With HSE06, we obtain for near-interface Ga_Hf in an a-HfO₂/a-InGaZn₄O₇ stack (layer: amorphous HfO₂, distance from interface 1: 3.8 Å, bonded atoms: 7 O) (remark: one site in one model; a metastable level; includes a wider rearrangement of the stack; not converged with the cell's size; its depth differs with its charge; this method missed its lab check) an ε(+1/0) − E_VBM, a-InGaZn₄O₇ of 2.05 eV, an E_c − E(+1/0), amorphous InGaZn₄O₇ of 0.43 eV, an ε(+1/0) − E_VBM, a-HfO₂ of 1.86 eV, an E_c − E(+1/0), amorphous HfO₂ of 3.69 eV, an ε(0/-1) − E_VBM, a-InGaZn₄O₇ of 1.19 eV and an E_c − E(0/-1), amorphous InGaZn₄O₇ of 1.28 eV.